Calculated properties

When Ga<sub>3</sub>SiCN<sub>3</sub> (Pm) (element: N) is calculated with r2SCAN, initial state alone, the average N 1s binding energy in the initial-state approximation is 394.98 eV and the span of 1s core-level energies over all nitrogen sites without final-state effects is 0.19 eV.
When yttrium gallium nitride (YGa<sub>3</sub>N<sub>4</sub>) (Cm) (element: N) is calculated with r2SCAN, initial state alone, the average N 1s binding energy in the initial-state approximation is 394.39 eV and the span of 1s core-level energies over all nitrogen sites without final-state effects is 1.53 eV.